| Crystal | Symmetry | Functional | Mean atomic volume [A^3/atom] |
|---|---|---|---|
| Co₆GeSi | P4/mmm | DFT (r2SCAN) | 11.2 |
| ZrCrAl | Imma | DFT (r2SCAN) | 17.6 |
| YSc4Ga5 | P4/mmm | DFT (r2SCAN) | 19.4 |
| RbLiReCl₆ | P3̄1c | r2SCAN+rVV10 | 28.1 |
| Y₃P₂Te | P6₃/mmc | r2SCAN+rVV10 | 24.7 |
| Cr3Si-type V₃Ni | - | DFT (r2SCAN) | 12.5 |
| BaSrRh₂In₄ | Amm2 | DFT (r2SCAN) | 25.1 |
| MnAu₁₄Zn | Amm2 | DFT (r2SCAN) | 17.2 |
| Tl3Ce3GeS8 | R-3m | r2SCAN+rVV10 | 27.9 |
| La₂Ag₃Zn₂ | Cmcm | DFT (r2SCAN) | 23.1 |
| La₂ScRh₄As₃ | P4̄m2 | DFT (r2SCAN) | 18.9 |
| Ba₃ZnNb₂O₉ | P3̄m1 | DFT (r2SCAN) | 13.8 |
| In₁₂Ga₃Sn | Pmmm | DFT (r2SCAN) | 24.9 |
| Sc₂Ni₃Si | R3̄m | DFT (r2SCAN) | 13.6 |
| Ba8Bi5Sb | I-4 | r2SCAN+rVV10 | 42.1 |
| Ca₂MnH₆ | Fm3̄m | DFT (r2SCAN) | 9.8 |
| K₃CeBi₂S₆ | C2/m | r2SCAN+rVV10 | 27.2 |
| Ca₆RhBi₂ | P6̄2m | r2SCAN+rVV10 | 30.0 |
| Tb₂Fe₁₇C₃ | R3̄m | DFT (r2SCAN) | 12.5 |
| C₇H₇N₁₃O₇ | P1̄ | r2SCAN+rVV10 | 9.5 |
| CaLaAuGe | F-43m | DFT (r2SCAN) | 25.4 |
| Fr₂TlYbF₆ | Fm3̄m | DFT (r2SCAN) | 22.4 |
| CuVF₆ | I4/mmm | DFT (r2SCAN) | 14.4 |
| Ti3IrAl2N | Fd-3m | DFT (r2SCAN) | 13.5 |